First-principles data

Formula & Space group & Method & Result \\
\hline
orthorhombic Zr$_{3}$TiSb$_{2}$ & Immm, no. 71 & r2SCAN meta-GGA & magnitude of e²qQ/h at the Sb site 10.6 MHz; maximum antimony nuclear quadrupole resonance (NQR) frequency 3.15 MHz \\
tetragonal Sr$_{2}$Nb$_{2}$O$_{5}$N & P4/mmm, no. 123 & r2SCAN meta-GGA & magnitude of e²qQ/h at the N site 1.88 MHz; maximum nitrogen nuclear quadrupole resonance (NQR) frequency 1.41 MHz \\
rhombohedral CaLa$_{2}$Ni$_{8}$Pt & R-3m, no. 166 & r2SCAN meta-GGA & magnitude of e²qQ/h at the La site 12.4 MHz; maximum lanthanum nuclear quadrupole resonance (NQR) frequency 2.65 MHz \\
hexagonal Zr$_{3}$NiRhPdAl$_{3}$ & P-6, no. 174 & r2SCAN meta-GGA & magnitude of e²qQ/h at the Pd site 260 MHz; maximum palladium nuclear quadrupole resonance (NQR) frequency 77.9 MHz; V$_{zz}$(Al) 0.94 ×10²¹ V/m²; η of the EFG at Al 0.65; magnitude of e²qQ/h at the Al site 3.32 MHz; maximum aluminum nuclear quadrupole resonance (NQR) frequency 0.931 MHz \\
orthorhombic lithium bismuthate (LiBiO$_{3}$) & Pccn, no. 56 & r2SCAN meta-GGA & magnitude of e²qQ/h at the Bi site 89.5 MHz; maximum bismuth nuclear quadrupole resonance (NQR) frequency 14.6 MHz \\
hexagonal Ta$_{5}$Ga$_{3}$B & P6$_{3}$/mcm, no. 193 & r2SCAN meta-GGA & magnitude of e²qQ/h at the B site 0.574 MHz; maximum boron nuclear quadrupole resonance (NQR) frequency 0.287 MHz \\
tetragonal Ba$_{2}$Au$_{7}$Ga & P-4m2, no. 115 & r2SCAN meta-GGA & magnitude of e²qQ/h at the Ga site 11.7 MHz; maximum gallium nuclear quadrupole resonance (NQR) frequency 5.87 MHz \\
tetragonal BaMg$_{2}$V$_{2}$O$_{8}$ & I4$_{1}$/acd, no. 142 & r2SCAN meta-GGA & magnitude of e²qQ/h at the Mg site 3.47 MHz; maximum magnesium nuclear quadrupole resonance (NQR) frequency 0.977 MHz; V$_{zz}$(V) 1.22 ×10²¹ V/m²; η of the EFG at V 0.94; magnitude of e²qQ/h at the V site 1.53 MHz; maximum vanadium nuclear quadrupole resonance (NQR) frequency 0.297 MHz \\
La3Ni2Ga3 & P-62m & r2SCAN meta-GGA & magnitude of e²qQ/h at the Ni site 30.2 MHz; maximum nickel nuclear quadrupole resonance (NQR) frequency 15.1 MHz; V$_{zz}$(Ga) -5.51 ×10²¹ V/m²; η of the EFG at Ga 0.08; magnitude of e²qQ/h at the Ga site 22.8 MHz; maximum gallium nuclear quadrupole resonance (NQR) frequency 11.4 MHz \\
trigonal NaAgZrCl$_{6}$ & P-31c, no. 163 & r²SCAN+rVV10 & magnitude of e²qQ/h at the Cl site 11.3 MHz; maximum chlorine nuclear quadrupole resonance (NQR) frequency 6.18 MHz \\
tetragonal YAg$_{2}$Zn$_{4}$ & I4/mmm, no. 139 & r2SCAN meta-GGA & magnitude of e²qQ/h at the Zn site 6.35 MHz; maximum zinc nuclear quadrupole resonance (NQR) frequency 1.73 MHz \\
monoclinic CaPuO$_{2}$I & P2$_{1}$/m, no. 11 & r²SCAN+U & magnitude of e²qQ/h at the I site 109 MHz; maximum iodine nuclear quadrupole resonance (NQR) frequency 32.5 MHz \\